Calculated properties

Calculations on La on Hf's site next to S on O's site in monoclinic HfO2 (P21/c) (charge 0, spin 1/2, on the O site with 3 Hf at a mean 2.08 Å, about C1 symmetry, nucleus: S with 2 O at 2.32 to 2.55 Å, 3 Hf at 2.45 to 2.74 Å and 1 La at 2.94 Å, part of the defect and with the most spin) with DFT-HSE06 (remark: this charge is never the stable one; the isotropic part lacks core polarization) yield an isotropic ³³S hyperfine coupling a of 35.0 MHz and an axial ³³S hyperfine coupling b (A∥ = a + 2b) of 58.3 MHz.

With r2SCAN on HSE06 geometries, we obtain for a S substitutional complexed with a Si substitutional in diamond (C) (charge -1, spin 1/2, about Cs symmetry, nucleus: S with 3 C at 1.72 to 1.97 Å and 1 Si at 1.93 Å, part of the defect, 1.97 Å from the atom with the most spin) (remark: the isotropic part lacks core polarization) an isotropic ³³S hyperfine coupling a of 155 MHz and an axial ³³S hyperfine coupling b (A∥ = a + 2b) of 21.9 MHz.